{"compound": "Ta₆CN₅", "space_group": "#38", "method": "OFR2", "remark": "doubtful: it includes the strain energy of another functional's geometry", "energy of mixing from TaN and TaC in the P-62m structure [meV/atom]": -49.77}
{"compound": "Ta3C2N", "space_group": "Ama2", "method": "rVV10", "remark": "doubtful: it includes the strain energy of another functional's geometry", "energy of mixing from TaN and TaC in the P-62m structure [meV/atom]": -40.42}